Calculated properties

Formula & Symmetry & Theory & Remark & Ratio of bulk modulus to shear modulus & Longitudinal sound velocity v$_{L}$ [km s⁻¹] & Speed of sound (transverse waves) [km s⁻¹] & Debye-averaged speed of sound [km s⁻¹] & Debye temperature T$_{D}$ [K] & κ$_{ph}$,min [W/m-K] \\
\hline
YMgTiS$_{4}$ & Imma, #74 & r2SCAN & - & 2.61 & 5.93 & 2.99 & 3.35 & 354 & 0.84 \\
TiRh$_{6}$Zn$_{5}$ & Cmmm, #65 & r2SCAN & metallic, and in good metals electrons carry most of the heat & 2.41 & 5.52 & 2.86 & 3.20 & 400 & 1.1 \\